DFT (r2SCAN) predicts that a (211)-oriented Al₂Nb₃ surface [P4/mbm, No. 127] has a surface energy of 2.30 J/m².

hybrid DFT (HSE06) predicts that MgGa2Te4 [I-4] has a net moment of 0.00 μB per atom.

DFT (r2SCAN) gives a (001)-oriented Cu₂GaInS₄ surface [I-42m, No. 121] (remark: on (001), C next to Cu, H to Cu and S) a barrier to splitting adsorbed CH4 in r2SCAN of 2.17 eV, a barrier to splitting gaseous CH4 in r2SCAN of 2.098 eV and a transition-state energy for splitting CH4 in r2SCAN of 2.10 eV.

G0W0 with spin-orbit coupling gives AsBi₈O₃₂Sb₇ [P-1, No. 2] a calculated band gap of 4.17 eV.

DFT (r2SCAN) gives CuSb₃Ti₅ [P6₃/mcm, No. 193] a net moment of 0.00 μB per atom.

derived from HSE06, and from the study of doping limits (r2SCAN+rVV10, against HSE06's band edges) predicts that Cu₂In₂S₃Te [C2, No. 5] has a span between the two doping limits of 1.31 eV.

hybrid DFT (HSE06) gives B₂Cu₂S₃Se [C2, No. 5] a calculated least direct gap of 2.54 eV.

r2SCAN+U gives Co8O2(TeO6)(AsO4)2 [Cmce] a net moment of 0.00 μB per atom.

DFT (r2SCAN) predicts that AlLu₃O₆ [R-3, No. 148] has a density of 8.71 g/cm³, an energy above competing phases of 33 meV/atom and a cohesive energy of 7.07 eV/atom.

DFT (r2SCAN) predicts that GaPdTb [Pnma, No. 62] (remark: 4f moments left out) has a net moment of 0.00 μB per atom.

RPBE gives the (110) surface of IrBe [Pm-3m] an adsorption energy of whole N2 in RPBE of -0.40 eV.

DFT (r2SCAN) gives Au₄Mg₃Zn [Im-3m, No. 229] a density of 11.34 g/cm³, an energy above competing phases of 9 meV/atom, a cohesive energy of 3.05 eV/atom and a states at Fermi level of 0.26 per eV per atom.